DFT results

[DFT (PBEsol)] Sn₂Cd₂PSb₃ in C2, monoclinic, +2.4% biaxial strain in the (001) plane, other dimensions held: calculated band gap = 0.00 eV
[TASK] In3Al2PSb4 in Cm, +4.5% shear strain between [010] and [001]: calculated band gap = 1.13 eV
[hybrid DFT (HSE06)] Hg₂Cd₂Te₃S in P1, triclinic: calculated band gap = 0.71 eV
[rMS-RPBEl] intermetallic Ir₂CuAl₄ in R3̄m, rhombohedral, +1.5% biaxial strain in the (0001) plane: calculated band gap = 0.00 eV
[hybrid DFT (HSE06)] rubidium molybdenum fluoride (Rb₂MoF₆) in P3̄m1, trigonal (remark: doubtful: the cells may be in different spin or electronic states, so their differences needn't come from the stated change): calculated band gap = 1.85 eV
[HSEsol] GeP₄S₇ in P3̄m1, trigonal: calculated band gap = 0.53 eV
[SG4] intermetallic HgScAu in P6̄2m, hexagonal: calculated band gap = 0.00 eV
[r2SCAN+D3(BJ)] C₁₂H₂₄MnN₆O₂S₄ in P2₁/c, monoclinic: calculated band gap = 2.82 eV
[BEEF-vdW] β-WB, +1.6% uniaxial strain along [010], other dimensions held: calculated band gap = 0.00 eV; vs measured: unstrained WB (β, orthorhombic Bf CrB-type, Cmcm): band gap 0 eV (metallic, no gap)
[hybrid DFT (HSE06)] Zn4Sn3SiP8 in C2, +2.4% biaxial strain in the (001) plane, other dimensions held: calculated band gap = 1.70 eV
[hybrid DFT (HSE06)] CrRu2Rh6 in C2/m, +2.4% biaxial strain in the (001) plane, other dimensions held: calculated band gap = 0.00 eV
[HSE03] sodium calcium lanthanum bromide (NaCaLaBr₆) in P3, trigonal, on the lattice of NaSrLaBr6: calculated band gap = 4.89 eV
[DFT (LDA)] niobium tungsten tantalum telluride (NbWTa₂Te₈) in Pmm2, orthorhombic: calculated band gap = 0.00 eV
[HSEsol] Sc₂BaB₂O₇ in Cmcm, orthorhombic: calculated band gap = 6.33 eV
[DFT (PBEsol)] SbAlB₂P₄ in P3m1, trigonal, on the lattice of GaAlB2P4: calculated band gap = 0.00 eV
[PBEsol+DMFT] barium lanthanum titanium sulfide (BaLaTi₂S₅) in P4/mmm, tetragonal: calculated band gap = 0.00 eV
[hybrid DFT (HSE06)] L11 PtCu in R-3m, -1.5% uniaxial strain along [11-20]: calculated band gap = 0.00 eV
[AM05] intermetallic Co₂Pd₂Cu in I4mm, tetragonal: calculated band gap = 0.00 eV
[DFT (PBEsol)] potassium lead chloride (K₂PbCl₄) in C2/m, monoclinic, -0.8% biaxial strain in the (001) plane: calculated band gap = 3.33 eV
[hybrid DFT (HSE06)] silver gold bismuth oxide (AgAu₃Bi₄O₈) in Imm2, orthorhombic: calculated band gap = 2.17 eV
[r2SCANh] MgScAlTe4 in I-4, -1% uniaxial strain along [110]: calculated band gap = 2.18 eV
[AM05] hafnium gallium selenide (Hf₄GaSe₈) in F4̄3m, cubic, on the lattice of Hf4GaS8: calculated band gap = 0.00 eV
[TASK] Sc2RuAu in P4/mmm: calculated band gap = 0.00 eV
[WC] calcium lead selenide (Ca₃PbSe₄) in I4/mmm, tetragonal: calculated band gap = 1.46 eV
[hybrid DFT (HSE06)] intermetallic WPt₆Ti₅ in Cmmm, orthorhombic, on the lattice of WRu6Ti5: calculated band gap = 0.00 eV
[DFT (r2SCAN)] intermetallic TaRu₈ in I4/mmm, tetragonal, +1% uniaxial strain along [001]: calculated band gap = 0.00 eV
[r2SCANh] Ni2SiO4 in Fd-3m: calculated band gap = 3.94 eV
[PBEsol+DMFT] intermetallic AgCo in P4/mmm, tetragonal: calculated band gap = 0.00 eV
[DFT (PBEsol)] ZnGa3AsTe4 in P1, on the lattice of ZnIn3AsTe4: calculated band gap = 0.49 eV
[evGW0@r2SCAN] CsAgS3 in C2/c: calculated band gap = 3.23 eV
[DFT (r2SCAN)] yttrium cobalt aluminum boride (Y₂Co₆Al₃B) in P6̄m2, hexagonal, -1% uniaxial strain along [0001]: calculated band gap = 0.00 eV
[DSH] GaInTeS₅ in P1, triclinic: calculated band gap = 2.97 eV